Simulation summary

formula & case & functional & remark & result \\
\hline
dissociation of adsorbed AlCl$_{2}$ into adsorbed AlCl and an adsorbed Cl atom on Al-terminated γ-TiAl(110) & - & r2SCAN+rVV10//rev-vdW-DF2 & the same calculation in rev-vdW-DF2 missed its lab check; the slab's lower magnetic state isn't used & forward activation barrier from the adsorbed reactant 0.36 eV \\
SiI$_{2}$* → SiI* + I* on C49 TiSi$_{2}$(021) (Si-terminated, a < c < b setting) & - & optB88-vdW//rev-vdW-DF2 & the same calculation in rev-vdW-DF2 missed its lab check; an adsorbate has partly split; the saddle has no imaginary mode on a rigid slab & forward activation barrier from the adsorbed reactant 0.00 eV \\
SiH$_{2}$CH$_{2}$CHCH$_{2}$(ads) → CH$_{2}$CHCH$_{2}$(ads) + SiH$_{2}$(ads) on CoSi$_{2}$(111) with Si termination & - & RPBE//rev-vdW-DF2 & - & forward activation barrier from the adsorbed reactant 0.22 eV \\
Al(Me-amd)(CH$_{3}$)$_{2}$* → Al(Me-amd)(CH$_{3}$)* + CH$_{3}$* on the Al/Co-terminated CoAl(110) surface & Me-amd: N,N'-dimethylacetamidinate & r2SCAN+rVV10//rev-vdW-DF2 & the same calculation in rev-vdW-DF2 missed its lab check; a bond is so stretched that an adsorbate may be little more than its pieces; the slab's lower magnetic state isn't used & forward activation barrier from the adsorbed reactant 0.40 eV \\
CHCHCHCHC(ads) → CHCHCHC(ads) + CH(ads) on mixed-terminated (Al/Rh) RhAl(110) & - & RPBE//rev-vdW-DF2 & - & forward activation barrier from the adsorbed reactant 1.72 eV \\
CH$_{3}$CHCHC* → CH$_{2}$CHCHC* + H* on the Si-terminated tetragonal WSi$_{2}$(112) surface & - & RPBE//rev-vdW-DF2 & - & forward activation barrier from the adsorbed reactant 1.25 eV \\
the reaction CO* → C* + O* on Ru(10-15) precovered with 14.8 O per nm² & 1.35 nm² cell & rev-vdW-DF2 & this method missed its lab check on clean surfaces' barriers; the barrier may be too high, as the path starts above the reactants' lowest state; the surface itself rearranges; the layer rearranges into a higher form than its reference, and a lower one may exist; the search may have missed a lower arrangement of the layer & forward activation barrier from the adsorbed reactant 3.32 eV; E$_{TS}$ relative to the gas-phase reactant 2.09 eV; ΔΔE_TS (covered − clean, each vs. gas phase) 3.37 eV \\
the reaction Ta(NH3)F* → Ta(NH3)* + F* on N-terminated ε-TaN(10-11) & - & RPBE//rev-vdW-DF2 & - & forward activation barrier from the adsorbed reactant 1.08 eV \\
AlHCl(ads) → AlH(ads) + Cl(ads) on the Rh(111) surface & - & r2SCAN+rVV10//rev-vdW-DF2 & the same calculation in rev-vdW-DF2 missed its lab check; a bond is so stretched that an adsorbate may be little more than its pieces; the barrier may be far too high, as the path may not begin at the reactant's lowest pose; the slab's lower magnetic state isn't used & forward activation barrier from the adsorbed reactant 1.03 eV \\
the reaction CH2NCH* → CH2NC* + H* on Mo/N-terminated β-Mo2N(001) & - & r2SCAN+rVV10//rev-vdW-DF2 & the same calculation in rev-vdW-DF2 missed its lab check; the program warned about an electronic state & forward activation barrier from the adsorbed reactant 0.56 eV \\
surface decomposition of C$_{2}$H$_{5}$* to C$_{2}$H$_{4}$* + H* on the Al termination of RuAl(100) & - & r2SCAN+rVV10//rev-vdW-DF2 & the same calculation in rev-vdW-DF2 missed its lab check & forward activation barrier from the adsorbed reactant 1.33 eV \\
the reaction CCHO* → CCO* + H* on Mo(321) & - & r2SCAN+rVV10//rev-vdW-DF2 & the same calculation in rev-vdW-DF2 missed its lab check & forward activation barrier from the adsorbed reactant 0.86 eV \\
the reaction HCO* → CO* + H* on Si-terminated hexagonal MoSi2(10-11) & - & optB88-vdW//rev-vdW-DF2 & the same calculation in rev-vdW-DF2 missed its lab check; the saddle has no imaginary mode on a rigid slab; a much lower path may exist; the saddle is mainly another motion than the bond's breaking & forward activation barrier from the adsorbed reactant 1.31 eV \\
reaction HCl* → Cl* + H* on Al/Ni-terminated NiAl(110) precovered with 8.5 O per nm² & in-plane cell area 0.94 nm² & rev-vdW-DF2 & this method missed its lab check on clean surfaces' barriers; the barrier may be too high, as the path starts above the reactants' lowest state; the surface itself rearranges; the layer rearranges into a higher form than its reference, and a lower one may exist & forward activation barrier from the adsorbed reactant 0.72 eV; E$_{TS}$ relative to the gas-phase reactant 0.45 eV; ΔΔE_TS (covered − clean, each vs. gas phase) 0.54 eV \\
SiF$_{3}$* ⟶ SiF$_{2}$* + F* at the Si-terminated (011) facet of PtSi (lattice constants b < a < c) & - & r2SCAN+rVV10//rev-vdW-DF2 & the same calculation in rev-vdW-DF2 missed its lab check & forward activation barrier from the adsorbed reactant 0.74 eV \\
SiCH2CHCH2_ad → CH2CHCH2_ad + Si_ad on δ-Ni2Si (100) (Ni-terminated, axes b < a < c) & - & optB88-vdW//rev-vdW-DF2 & the same calculation in rev-vdW-DF2 missed its lab check & forward activation barrier from the adsorbed reactant 0.99 eV \\
CH$_{3}$NC(CH$_{3}$)NCH$_{2}$(ads) → CH$_{3}$NC(CH$_{3}$)NCH(ads) + H(ads) on the Ir(111) surface & - & rev-vdW-DF2 & this method missed its lab check & forward activation barrier from the adsorbed reactant 0.79 eV; E$_{TS}$ relative to the gas-phase reactant -2.53 eV \\
reaction TiCpCl* → Ti(Cp)* + Cl* on Al-terminated Al3Ti(110) & - & r2SCAN+rVV10//rev-vdW-DF2 & the same calculation in rev-vdW-DF2 missed its lab check; may include the slab's own magnetism & forward activation barrier from the adsorbed reactant 0.21 eV \\
reaction cyclo[CH(Si)CHCHCHCH]* → (Cp)* + Si* on Ru/Si-terminated CsCl-type RuSi(110) & - & optB88-vdW//rev-vdW-DF2 & the same calculation in rev-vdW-DF2 missed its lab check & forward activation barrier from the adsorbed reactant 0.53 eV \\
the reaction SiClF2* → SiF2* + Cl* on Ni/Si-terminated NiSi(111) & - & rev-vdW-DF2 & this method missed its lab check & forward activation barrier from the adsorbed reactant 0.25 eV \\
BH$_{2}$OH(ads) → BHOH(ads) + H(ads) on the W(110) surface & - & optB88-vdW//rev-vdW-DF2 & the same calculation in rev-vdW-DF2 missed its lab check & forward activation barrier from the adsorbed reactant 0.35 eV; E$_{TS}$ relative to the gas-phase reactant -1.83 eV \\
SiFI$_{2}$* ⟶ SiFI* + I* at the Si-terminated (011) facet of IrSi (lattice constants b < a < c) & - & rev-vdW-DF2 & this method missed its lab check; the saddle has no imaginary mode on a rigid slab & forward activation barrier from the adsorbed reactant 0.10 eV \\
PF$_{2}$(ads) → PF(ads) + F(ads) on the Co(0001) surface & - & optB88-vdW//rev-vdW-DF2 & the same calculation in rev-vdW-DF2 missed its lab check & forward activation barrier from the adsorbed reactant 0.73 eV \\
the reaction SiH3* → SiH2* + H* on Si-terminated ZrSi2(021) (axes c < a < b) & - & rev-vdW-DF2 & this method missed its lab check & forward activation barrier from the adsorbed reactant 0.48 eV \\
Al(C$_{2}$H$_{5}$)$_{2}$(CH$_{3}$)(ads) → Al(C$_{2}$H$_{5}$)(CH$_{3}$)(ads) + C$_{2}$H$_{5}$(ads) on Al$_{3}$Ta(110) with Al termination & - & rev-vdW-DF2 & this method missed its lab check & forward activation barrier from the adsorbed reactant 0.25 eV; E$_{TS}$ relative to the gas-phase reactant -1.10 eV \\
the reaction CH3NCH* → CH3N* + CH* on Al/Sc-terminated Al3Sc(111) & - & RPBE//rev-vdW-DF2 & - & forward activation barrier from the adsorbed reactant 0.94 eV \\
surface decomposition of SiHI$_{2}$* to SiI$_{2}$* + H* on the Si termination of Mo$_{3}$Si(110) & - & optB88-vdW//rev-vdW-DF2 & the same calculation in rev-vdW-DF2 missed its lab check & forward activation barrier from the adsorbed reactant 0.69 eV \\
reaction Si(CH3)2(N(C(CH3)(NCH3))(CH3))* → Si(CH3)(N(C(CH3)(NCH3))(CH3))* + CH3* on Ni(111) & - & r2SCAN+rVV10//rev-vdW-DF2 & the same calculation in rev-vdW-DF2 missed its lab check & forward activation barrier from the adsorbed reactant 0.68 eV \\
the reaction SiClN(C(CH3)(NCH3))(CH3)* → Me-amd* + SiCl* on Si-terminated NiSi2(111) & Me-amd: N,N'-dimethylacetamidinate & rev-vdW-DF2 & this method missed its lab check & forward activation barrier from the adsorbed reactant 0.88 eV \\